1. Pt2Cu (001) surface (I4/mmm, tetragonal), film thickness 11.2 Å: HSE06 (remark: doubtful: it includes the strain energy of another functional's geometry) surface energy γ 1.95 J/m^2